Simulation summary

According to PBEsol+DMFT, the (101) surface of SrCo2Sb2 [I4/mmm] (8.0 Å film) has a largest screened d-shell local moment in the paramagnetic phase of 1.225 μB, a maximum instantaneous local moment of a d shell of 1.672 μB and a mass enhancement m*/m of 2.900.
According to PBEsol+DMFT, the (1 1 0) facet of iridium cobalt silicide (Ir3CoSi2) [No. 26] (3.5 Å film) has a largest screened d-shell local moment in the paramagnetic phase of 1.211 μB, a maximum instantaneous local moment of a d shell of 1.730 μB and a mass enhancement m*/m of 1.819.
At the PBEsol+DMFT level, a neutral Sn-on-In antisite defect (SnIn) in indium tin molybdenum oxide (In2SnMoO8) [No. 65] (24-atom cell) shows a largest screened d-shell local moment in the paramagnetic phase of 0.847 μB and a maximum instantaneous local moment of a d shell of 1.658 μB.
According to PBEsol+DMFT, GeCr2VSeS5 [No. 1] has a largest screened d-shell local moment in the paramagnetic phase of 3.006 μB and a maximum instantaneous local moment of a d shell of 3.264 μB.
According to PBEsol+DMFT, a neutral vacant Al site (VAl) (12-fold site) in CrCoAl5 intermetallic [No. 123] (28-atom cell) has a largest screened d-shell local moment in the paramagnetic phase of 2.225 μB and a maximum instantaneous local moment of a d shell of 2.867 μB.
At the PBEsol+DMFT level, MnCo2Sn intermetallic [No. 225] shows a largest screened d-shell local moment in the paramagnetic phase of 3.516 μB and a maximum instantaneous local moment of a d shell of 3.671 μB.
According to PBEsol+DMFT, a Ni-on-Ta substitution (NiTa) in WC-type TaN (1 in 18) has a largest screened d-shell local moment in the paramagnetic phase of 0.028 μB and a maximum instantaneous local moment of a d shell of 0.668 μB.
According to PBEsol+DMFT, a Sc-on-Nb substitution (ScNb) in 1T-NbSe2 (25% Sc) has a largest screened d-shell local moment in the paramagnetic phase of 0.124 μB and a maximum instantaneous local moment of a d shell of 1.692 μB.
According to PBEsol+DMFT, MnCo4In intermetallic [No. 216] has a largest screened d-shell local moment in the paramagnetic phase of 3.695 μB and a maximum instantaneous local moment of a d shell of 3.822 μB.
At the PBEsol+DMFT level, Pt2Pd3Cu intermetallic [No. 123] shows a largest screened d-shell local moment in the paramagnetic phase of 0.107 μB, a maximum instantaneous local moment of a d shell of 0.776 μB and a mass enhancement m*/m of 1.059.
At the PBEsol+DMFT level, a neutral native K interstitial (K_i) in KRuTeO6 [No. 149] (27-atom cell) (remark: not the ground state) shows a largest screened d-shell local moment in the paramagnetic phase of 2.350 μB and a maximum instantaneous local moment of a d shell of 2.670 μB.
According to PBEsol+DMFT, the (1 0 0) facet of LaCoBN [No. 129] (16.6 Å film) has a largest screened d-shell local moment in the paramagnetic phase of 0.222 μB, a maximum instantaneous local moment of a d shell of 1.424 μB and a mass enhancement m*/m of 1.216.